Compound; Symmetry; System; Functional; Remark; Result
SO2 (sulfur dioxide); Aea2; ε_[010] = +1%, uniaxial; B1WC; -; theoretical smallest direct gap 4.995 eV
C6H2B2Cl2O4; P-1; at 1 GPa; TASK; -; theoretical smallest direct gap 4.200 eV
hexagonal strontium nickelate; -; -; HSE06; -; "theoretical smallest direct gap 3.209 eV; median optical transition energy 5.433 eV"
Ca5BiPO2; Cm; -; HSE06; -; "theoretical smallest direct gap 2.088 eV; median optical transition energy 4.435 eV"
GaBN2; P3m1; +1% biaxial strain parallel to (0001); MVS; -; theoretical smallest direct gap 3.953 eV
Bi2TeO6; Aea2; (001) plane strained biaxially by +1.5%, remaining dimensions unchanged; SCAN; -; theoretical smallest direct gap 1.734 eV
C6Br4O6Ru2; C2/m; at 2 GPa; PBE0; -; theoretical smallest direct gap 4.245 eV
Ba2ZnAsBi; P2_1/m; -; HSE06; -; theoretical smallest direct gap 0.852 eV
La2TaNbO8; P2; [100], [010] shear strain component = +0.75%; HSE06; -; "theoretical smallest direct gap 5.375 eV; directional harmonic mean hole mass ⟨1/m_h*⟩⁻¹ 1.777 m0; E(ε) − E(0) 0.139 meV atom⁻¹; shear stress component 0.431 GPa"
TlAuSe; Cmcm; at the lattice parameters of KAuSe; LDA; doubtful: it relaxed to a cell whose proportions differ from the given one's by over 8%; theoretical smallest direct gap 0.086 eV
LaInS2; R-3m; at 1.5 GPa; HSE06; -; "theoretical smallest direct gap 2.535 eV; directional harmonic mean hole mass ⟨1/m_h*⟩⁻¹ 0.329 m0"
In2AlN3; I4/mmm; -; r²SCAN; -; theoretical smallest direct gap 2.108 eV